Computed values

[SCAN+rVV10] Sc2CI2 (space group R-3m), initial space group R-3m: formation enthalpy = -1.2 eV per atom
[TM] Pb3Cd2Te5 (lead cadmium telluride) (space group R-3m) (remark: doubtful: it includes the strain energy of another functional's geometry): formation enthalpy = -0.3 eV per atom
[PBEsol] ordered Au3In0.5Al0.5 (space group P4/mmm), cell parameters taken from Pt6InAl: electronic DOS in a window of about ±0.2 eV centered on the Fermi energy = 0.292 states/eV per atom
[HSE06] intermetallic RhSn2 (space group Cmce), uniaxial [100] strain of +2%, laterally clamped: strain-induced change in total energy = 4.631 meV per atom, longitudinal stress in uniaxial tension (+) or compression (−) = 3.670 GPa